First-principles data

Crystal  Space group  Case  Functional  Remark  Result
Mn₅Fe₅Si₆  Amm2  -  r2SCAN meta-GGA  -  volume 12.0 Å³ per atom
ordered AgIn₀.₀₆₂₅Ga₀.₅Al₀.₄₃₇₅Se₂  I4̄  -  HSEsol  -  energy of formation -0.64 eV per atom
ordered Cd₀.₈Zn₀.₂Te  R3m  neutral Zn monovacancy (V_Zn), Zn-rich limit  r2SCAN meta-GGA  -  defect formation energy 2.61 eV
CuZn2AlSe4  I-4  (110) surface  r2SCAN+rVV10  may be polar  surface energy 0.68 J/m²
Pr7HfNi8Bi8  F-43m  -  HSE06 hybrid DFT  -  energy of formation -0.77 eV per atom
YBiS3  P21/m  -  r2SCAN+rVV10  -  density 4.87 g/cm³; energy above competing phases 60 meV/atom; cohesive energy 4.60 eV/atom
Cu₃Ni₄ZrO₁₂  Im3̄  -  r2SCAN meta-GGA  -  largest atomic moment 0.93 μB; magnetisation 0.32 T; size of the spin polarisation at Fermi level 100 %; lead of parallel spins over the best other order 67 meV per magnetic atom
AgCdInSe₃  Cm  -  the study of doping limits (r2SCAN+rVV10, against HSE06's band edges)  -  n-type doping limit below the conduction-band bottom -0.22 eV; p-type doping limit above the valence-band top 0.21 eV